- Al7GaP3As4Sb in Pm, #6: HSE06 formation energy -0.57 eV/atom
- Cr2ZnB in P63/mmc, #194: PET-OMat-S (machine-learned potential) formation energy 0.06 eV/atom
- MgGa4As4Se in R3m: TPSS (remark: doubtful: it includes the strain energy of another functional's geometry) formation energy -0.50 eV/atom
- ScIn2N3 in Cmc21, #36: LDA (remark: doubtful: it includes the strain energy of another functional's geometry) formation energy -0.76 eV/atom
- Ba2HfS4 in I4/mmm, #139: r²SCAN formation energy -2.26 eV/atom
- BaPdSe2O6 in C2/c: MACE-MPA-0 (machine-learned potential) formation energy -1.44 eV/atom
- cubic strontium fluoride in Fm-3m, #225, started as fluorite: PBEsol formation energy -3.96 eV/atom; vs experimental value: formation enthalpy -1216.3 kJ/mol (298 K)
- SrCuRuGe2 in I-4m2, #119: AM05 formation energy -0.34 eV/atom